Relaxed structures from a DFT study of Sn on In's site at the In core of the 30° Shockley partial in InP (F-43m)

They can include metastable forms and reference structures, such as a clean host or a free molecule. Learned potentials proposed many of the starting structures, and made any amorphous part.

The defect in the dipole's cell (In287P288Sn, charge +2, net moment 1 μB), relaxed in r2SCAN:
576
Lattice="22.3452 -20.4671 0.9988 21.172 20.4671 -0.9253 0 0 16.707" pbc="T T T"
P 13.007 9.786 -0.406
In 27.539 7.229 -0.252
P 27.513 9.78 -0.256
In 15.434 10.628 -0.28
In 29.907 10.646 -0.342
P 15.466 13.196 -0.258
P 17.895 6.388 -0.228
P 25.14 6.375 -0.194
In 20.313 7.226 -0.192
P 20.285 9.782 -0.209
In 22.698 10.628 -0.204
P 22.7 13.184 -0.166
In 17.894 14.038 -0.179
In 25.106 14.035 -0.2
In 25.206 3.823 -0.132
P 17.964 16.6 -0.09
P 25.13 16.59 -0.117
In 20.392 17.468 -0.064
In 15.861 0.442 0.035
In 22.938 0.414 0.027
P 13.524 -0.48 0.14
In 27.99 -2.99 0.24
In 13.55 -3.034 0.293
P 30.525 -7.235 0.394
P 32.961 -3.755 0.376
In 11.178 -6.565 0.483
In 32.944 -6.348 0.487
P 11.228 -4.051 0.494
P 8.739 -7.283 0.619
In 6.348 -3.008 0.737
In 35.391 -2.956 0.846
P 6.392 -0.445 0.871
In 4.059 0.468 0.991
P 42.939 -0.438 1.087
In 40.548 0.431 1.146
P 4.408 3.002 1.244
P 35.582 -0.383 1.285
In 6.861 3.831 1.304
P 6.922 6.387 1.42
In 35.944 3.895 1.518
P 9.975 -0.638 1.631
P 35.964 6.436 1.556
In 9.36 7.199 1.617
P 11.893 2.92 1.717
P 33.515 3.11 1.698
In 31.141 7.291 1.701
P 31.134 9.831 1.728
In 11.796 10.661 1.664
In 14.302 3.824 1.843
P 14.245 6.382 1.763
P 28.76 6.393 1.829
In 16.668 7.228 1.849
P 16.654 9.788 1.819
In 26.309 10.63 1.84
In 28.804 3.842 1.896
P 21.524 6.376 1.904
In 23.932 7.225 1.896
P 23.904 9.78 1.882
In 19.074 10.631 1.877
P 19.092 13.191 1.913
P 26.306 13.183 1.874
In 21.508 14.043 1.93
P 31.305 -0.433 1.989
P 19.184 2.975 1.954
P 26.42 2.969 1.96
In 21.594 3.822 1.971
P 21.565 16.602 2.021
In 23.978 17.468 1.996
P 24.178 -0.445 2.113
In 12.245 0.409 2.143
In 19.351 0.427 2.137
In 26.569 0.418 2.078
In 21.941 -16.616 2.243
P 16.951 -0.426 2.186
P 19.526 -17.481 2.288
P 22.006 -14.059 2.332
In 24.425 -13.209 2.339
In 21.995 -6.393 2.34
P 21.929 -3.838 2.264
In 17.104 -2.979 2.299
In 24.34 -2.996 2.274
In 17.204 -13.189 2.394
P 17.201 -10.639 2.424
P 24.447 -10.65 2.371
In 19.612 -9.792 2.374
In 26.869 -9.807 2.417
P 19.584 -7.238 2.357
P 26.862 -7.244 2.387
In 14.754 -6.401 2.446
P 14.71 -3.846 2.408
P 29.24 -3.828 2.362
In 31.661 -2.975 2.414
Sn 33.528 0.679 2.409
In 29.283 -6.399 2.463
In 9.963 -3.102 2.476
P 31.727 -10.689 2.562
In 12.376 -9.813 2.564
P 12.359 -7.267 2.607
P 34.165 -7.225 2.601
In 7.534 -6.436 2.717
In 36.599 -6.407 2.819
P 7.56 -3.886 2.776
In 7.824 0.428 2.801
P 36.659 -3.836 2.905
In 39.113 -3.017 3.006
P 2.964 -0.439 3.095
In 0.577 0.436 3.149
P 39.367 -0.464 3.225
In 37.004 0.397 3.346
P 8.135 2.928 3.376
P 37.106 2.97 3.568
In 10.593 3.722 3.745
P 10.585 6.307 3.728
In 34.78 7.282 3.663
In 32.351 4.004 3.817
P 32.35 6.519 3.792
In 13.001 7.208 3.833
P 13.006 9.784 3.772
In 29.926 10.656 3.831
P 17.887 6.375 3.949
In 27.55 7.244 3.922
P 27.525 9.795 3.919
In 15.431 10.632 3.897
P 15.456 13.2 3.92
P 15.526 2.97 3.969
P 30.025 2.975 3.969
In 17.951 3.818 4.026
In 25.212 3.826 4.043
P 25.152 6.38 3.981
In 20.305 7.223 3.986
P 20.286 9.781 3.966
In 22.699 10.634 3.973
P 22.715 13.193 4.009
In 17.884 14.036 4.004
In 25.124 14.052 3.976
In 30.107 0.408 4.123
P 22.816 2.97 4.067
P 17.945 16.596 4.103
P 25.19 16.614 4.056
In 20.37 17.461 4.119
P 27.741 -0.458 4.2
P 20.591 -0.436 4.211
In 15.662 0.425 4.236
In 22.984 0.42 4.198
P 23.128 -17.475 4.329
In 25.553 -16.613 4.337
In 20.722 -2.988 4.348
In 18.336 -16.615 4.389
P 25.628 -14.056 4.432
In 20.805 -13.203 4.426
P 23.21 -7.242 4.436
In 18.381 -6.391 4.448
P 18.321 -3.838 4.38
P 25.566 -3.848 4.381
In 27.98 -3.004 4.427
P 13.222 -0.435 4.368
P 18.392 -14.058 4.469
In 28.054 -13.213 4.5
P 20.815 -10.646 4.46
P 28.091 -10.649 4.517
In 16.006 -9.792 4.524
In 23.23 -9.8 4.456
P 15.978 -7.244 4.517
In 25.628 -6.406 4.464
In 13.477 -2.985 4.474
P 13.604 -10.649 4.619
In 30.518 -9.806 4.63
P 30.533 -7.227 4.569
P 32.995 -3.742 4.552
In 11.115 -6.356 4.669
In 32.953 -6.338 4.662
P 11.059 -3.767 4.687
P 8.735 -7.26 4.795
In 6.434 -2.999 4.905
In 35.46 -2.997 5.012
P 6.732 -0.44 4.994
In 4.288 0.427 5.131
P 42.88 -0.446 5.284
In 33.609 0.661 5.298
In 40.5 0.432 5.361
P 4.443 2.981 5.408
P 35.839 -0.479 5.459
In 6.884 3.814 5.461
P 6.932 6.377 5.583
In 35.975 3.922 5.672
P 35.984 6.459 5.737
In 9.364 7.2 5.785
In 11.795 10.662 5.84
P 11.841 2.885 5.924
P 33.577 3.127 5.859
P 14.23 6.358 5.944
In 31.139 7.299 5.905
P 31.133 9.837 5.912
In 14.273 3.793 6.032
In 28.803 3.843 6.042
P 28.759 6.395 6.004
In 16.656 7.215 6.024
P 16.649 9.777 5.993
In 26.307 10.625 6.015
P 19.189 2.976 6.127
P 26.42 2.968 6.137
In 21.598 3.823 6.144
P 21.526 6.377 6.078
In 23.933 7.224 6.067
P 23.902 9.778 6.058
In 19.071 10.623 6.052
P 19.095 13.184 6.086
P 26.299 13.177 6.056
In 21.511 14.042 6.103
P 31.464 -0.399 6.187
P 21.573 16.601 6.188
In 23.985 17.477 6.154
P 16.971 -0.436 6.281
P 24.17 -0.444 6.31
In 19.364 0.426 6.269
In 26.559 0.418 6.287
In 21.931 -16.612 6.424
P 19.515 -17.479 6.467
P 22.002 -14.056 6.509
In 24.419 -13.199 6.517
P 24.447 -10.642 6.547
P 19.585 -7.232 6.542
In 21.997 -6.392 6.521
P 14.712 -3.855 6.533
P 21.93 -3.837 6.451
P 29.26 -3.822 6.535
In 17.103 -2.987 6.455
In 24.34 -2.996 6.456
In 17.22 -13.176 6.571
P 17.207 -10.627 6.609
In 19.618 -9.786 6.555
In 26.87 -9.802 6.597
P 26.867 -7.239 6.563
In 14.76 -6.407 6.603
In 29.289 -6.392 6.639
In 31.681 -2.941 6.578
In 12.103 0.402 6.563
P 31.728 -10.69 6.735
In 12.377 -9.817 6.7
P 12.361 -7.272 6.696
P 34.163 -7.224 6.778
In 7.527 -6.451 6.903
In 9.927 -3.101 6.915
In 36.598 -6.417 7.01
P 7.528 -3.905 6.995
P 36.654 -3.852 7.115
In 39.096 -3.003 7.199
P 3.002 -0.428 7.186
In 7.679 0.444 7.228
In 0.609 0.437 7.272
P 39.31 -0.446 7.449
In 36.941 0.472 7.574
P 8.089 2.963 7.578
P 9.931 -0.628 7.74
P 37.108 3.018 7.751
In 34.77 7.3 7.836
In 10.56 3.741 7.941
P 10.574 6.32 7.906
P 13.006 9.785 7.947
In 32.358 3.913 7.96
P 32.365 6.457 7.966
In 12.996 7.21 8.01
In 29.907 10.646 8.01
P 15.555 2.975 8.142
P 30.005 3.005 8.14
P 17.894 6.389 8.125
In 27.541 7.228 8.099
P 20.284 9.782 8.145
P 27.513 9.779 8.096
In 15.435 10.623 8.075
In 22.697 10.629 8.15
P 15.468 13.189 8.098
In 30.2 0.468 8.245
P 22.809 2.967 8.245
In 17.966 3.837 8.197
In 25.207 3.823 8.219
P 25.141 6.375 8.158
In 20.312 7.227 8.161
P 22.699 13.185 8.188
In 17.894 14.035 8.177
In 25.105 14.036 8.154
P 25.129 16.591 8.237
P 17.967 16.596 8.27
In 20.393 17.467 8.293
P 20.54 -0.432 8.394
P 27.819 -0.44 8.364
In 15.86 0.442 8.388
In 22.942 0.415 8.378
P 23.139 -17.475 8.496
In 25.564 -16.615 8.496
In 20.703 -2.983 8.525
P 13.523 -0.479 8.493
In 18.348 -16.606 8.574
P 18.399 -14.052 8.649
P 25.632 -14.059 8.597
In 20.81 -13.199 8.606
P 20.822 -10.643 8.638
In 23.237 -9.796 8.635
P 23.219 -7.239 8.613
In 18.367 -6.385 8.627
In 25.636 -6.398 8.639
P 18.297 -3.83 8.559
P 25.581 -3.839 8.556
In 13.55 -3.033 8.646
In 27.997 -2.991 8.595
In 28.062 -13.226 8.667
P 28.091 -10.66 8.691
In 15.991 -9.784 8.702
P 15.958 -7.232 8.698
P 30.528 -7.235 8.747
P 32.973 -3.751 8.73
P 13.578 -10.618 8.797
In 30.517 -9.813 8.806
In 11.178 -6.564 8.836
In 32.947 -6.344 8.84
P 11.228 -4.05 8.847
P 8.739 -7.283 8.972
In 6.348 -3.008 9.091
In 35.417 -2.97 9.19
P 6.391 -0.445 9.226
In 4.058 0.467 9.346
P 42.956 -0.441 9.448
In 40.57 0.429 9.513
P 35.656 -0.42 9.612
P 4.406 3.001 9.598
In 6.86 3.83 9.658
P 6.921 6.387 9.774
In 35.964 3.922 9.862
P 35.979 6.459 9.907
P 9.975 -0.638 9.984
In 9.36 7.198 9.97
In 11.795 10.658 10.017
P 11.892 2.92 10.07
P 33.549 3.156 10.067
P 14.244 6.382 10.116
In 31.141 7.297 10.055
P 31.134 9.836 10.082
In 14.302 3.824 10.197
In 28.803 3.844 10.239
P 28.761 6.395 10.181
In 16.668 7.227 10.204
In 23.932 7.225 10.247
P 16.653 9.787 10.176
P 23.904 9.78 10.235
In 19.074 10.63 10.232
In 26.31 10.63 10.192
P 26.306 13.184 10.227
P 19.183 2.976 10.306
P 26.42 2.969 10.311
In 21.592 3.823 10.322
P 21.524 6.377 10.256
P 19.092 13.19 10.269
In 21.508 14.042 10.286
P 31.309 -0.453 10.4
In 26.571 0.418 10.427
P 21.566 16.601 10.379
In 23.979 17.468 10.351
P 16.95 -0.426 10.538
P 24.18 -0.443 10.464
In 12.244 0.409 10.496
In 19.35 0.427 10.488
In 33.546 0.677 10.492
P 19.534 -17.481 10.644
In 21.946 -16.616 10.599
P 21.931 -3.836 10.617
In 24.341 -2.995 10.626
P 22.009 -14.059 10.686
In 17.216 -13.176 10.746
In 24.427 -13.21 10.693
P 24.447 -10.651 10.725
In 19.617 -9.786 10.727
P 19.586 -7.233 10.71
P 26.858 -7.248 10.74
In 21.998 -6.391 10.693
P 29.238 -3.84 10.716
In 17.104 -2.978 10.652
P 17.207 -10.629 10.777
In 26.868 -9.811 10.771
In 14.755 -6.399 10.8
In 29.279 -6.406 10.815
P 14.71 -3.844 10.761
In 9.963 -3.102 10.83
In 31.661 -2.986 10.767
P 31.726 -10.691 10.915
In 12.376 -9.809 10.917
P 12.358 -7.263 10.961
P 34.164 -7.228 10.954
In 7.535 -6.437 11.07
P 7.561 -3.887 11.129
In 36.6 -6.417 11.176
In 7.824 0.428 11.155
P 36.661 -3.85 11.263
In 39.11 -3.018 11.363
P 2.966 -0.439 11.454
In 0.579 0.435 11.513
P 39.366 -0.464 11.584
In 37.005 0.413 11.67
P 8.135 2.928 11.73
P 37.116 2.979 11.914
In 34.779 7.286 12.011
In 10.593 3.721 12.098
P 10.584 6.306 12.081
P 32.348 6.525 12.148
P 13.006 9.784 12.126
In 32.339 4.01 12.153
In 13.001 7.207 12.187
In 29.927 10.657 12.186
P 15.526 2.97 12.322
P 30.014 2.986 12.321
P 17.887 6.374 12.304
P 25.151 6.38 12.333
In 20.305 7.222 12.339
In 27.548 7.246 12.271
P 20.287 9.78 12.32
P 27.525 9.797 12.272
In 15.431 10.632 12.255
In 22.7 10.633 12.326
P 15.455 13.201 12.28
In 25.125 14.052 12.33
P 22.813 2.969 12.418
In 17.952 3.817 12.38
In 25.208 3.827 12.392
P 22.716 13.192 12.363
In 17.883 14.036 12.359
P 25.191 16.613 12.411
In 22.98 0.419 12.546
In 30.086 0.424 12.476
P 17.942 16.598 12.46
In 20.367 17.461 12.475
P 27.728 -0.458 12.556
P 20.588 -0.437 12.563
In 15.662 0.425 12.589
P 23.129 -17.475 12.687
In 18.345 -16.612 12.743
In 25.553 -16.614 12.693
P 18.321 -3.838 12.734
P 25.564 -3.849 12.734
In 20.722 -2.988 12.701
P 13.222 -0.435 12.722
P 18.396 -14.056 12.822
P 25.627 -14.057 12.786
In 20.808 -13.201 12.78
P 20.815 -10.644 12.814
In 23.231 -9.8 12.809
P 23.209 -7.242 12.789
In 18.381 -6.39 12.802
In 25.627 -6.407 12.817
In 13.477 -2.985 12.828
In 27.979 -3.005 12.776
In 28.054 -13.215 12.854
P 28.089 -10.652 12.871
In 16.006 -9.79 12.877
P 15.978 -7.242 12.871
P 30.528 -7.234 12.923
P 32.983 -3.757 12.907
P 13.604 -10.646 12.972
In 30.516 -9.811 12.984
In 11.115 -6.356 13.024
In 32.949 -6.35 13.016
P 11.059 -3.767 13.041
P 8.735 -7.259 13.149
In 6.436 -3 13.258
P 6.735 -0.44 13.349
In 35.441 -3.007 13.353
In 4.291 0.426 13.487
P 42.867 -0.445 13.644
In 40.484 0.432 13.723
In 33.544 0.666 13.653
P 35.781 -0.468 13.756
P 4.445 2.98 13.763
In 6.885 3.814 13.815
P 6.932 6.376 13.937
In 35.971 3.922 14.01
P 35.979 6.457 14.087
In 9.364 7.199 14.139
P 33.566 3.128 14.193
In 11.795 10.661 14.195
P 11.841 2.886 14.278
P 14.23 6.358 14.298
In 31.138 7.298 14.261
P 16.65 9.777 14.348
P 31.132 9.837 14.269
In 14.274 3.793 14.386
In 28.786 3.855 14.388
P 21.526 6.376 14.431
P 28.754 6.403 14.357
In 16.657 7.214 14.379
In 23.933 7.223 14.42
P 23.902 9.777 14.411
In 19.072 10.623 14.406
In 26.308 10.624 14.369
P 19.096 13.184 14.44
P 26.3 13.176 14.41
P 31.427 -0.413 14.536
P 19.19 2.975 14.48
P 26.409 2.969 14.488
In 21.598 3.822 14.498
In 21.512 14.041 14.456
P 21.575 16.6 14.541
In 23.986 17.476 14.507
P 16.971 -0.436 14.635
In 19.364 0.425 14.623
In 26.541 0.418 14.637
P 24.157 -0.447 14.662
P 19.514 -17.48 14.826
In 21.93 -16.613 14.781
P 21.927 -3.839 14.804
In 17.103 -2.987 14.809
In 24.337 -2.998 14.808
P 22 -14.057 14.864
In 17.217 -13.177 14.922
In 24.417 -13.201 14.872
P 24.445 -10.643 14.901
In 19.616 -9.788 14.908
P 19.583 -7.234 14.896
P 26.863 -7.242 14.917
In 21.995 -6.394 14.875
P 14.711 -3.855 14.887
P 29.25 -3.828 14.888
In 31.669 -2.954 14.929
In 12.104 0.402 14.917
P 17.205 -10.629 14.962
In 26.868 -9.804 14.951
In 14.76 -6.408 14.957
In 29.285 -6.397 14.991
P 31.728 -10.69 15.09
In 12.376 -9.818 15.054
P 12.361 -7.273 15.051
P 34.162 -7.226 15.134
In 7.528 -6.451 15.257
P 7.529 -3.905 15.349
In 9.928 -3.101 15.27
In 36.592 -6.403 15.365
P 36.636 -3.83 15.472
P 2.999 -0.428 15.54
In 39.084 -3 15.551
In 0.607 0.436 15.626
In 7.681 0.445 15.582
P 39.251 -0.438 15.8
In 36.868 0.484 15.909
P 8.091 2.964 15.932
P 9.932 -0.629 16.095
P 37.088 3.021 16.102
In 34.766 7.291 16.19
In 10.561 3.741 16.295
In 32.337 3.897 16.295
P 10.575 6.321 16.26
P 32.363 6.442 16.321
In 12.997 7.211 16.364
P 15.556 2.975 16.496
P 29.981 3.012 16.485
In 30.166 0.48 16.573
P 22.808 2.966 16.599
In 17.968 3.836 16.551
P 20.538 -0.433 16.749
P 27.799 -0.441 16.713
P 23.139 -17.476 16.851
In 18.337 -16.609 16.927
In 25.565 -16.615 16.851
P 18.296 -3.832 16.913
P 25.577 -3.841 16.91
In 20.702 -2.985 16.879
P 18.391 -14.055 17.002
P 25.632 -14.059 16.951
In 20.804 -13.201 16.96
In 28.061 -13.226 17.021
P 28.09 -10.66 17.045
P 20.819 -10.645 16.992
In 23.234 -9.798 16.989
P 23.216 -7.241 16.967
In 18.365 -6.388 16.981
In 25.633 -6.4 16.994
In 15.988 -9.789 17.055
P 15.956 -7.236 17.052
P 13.576 -10.627 17.151
In 30.516 -9.814 17.16
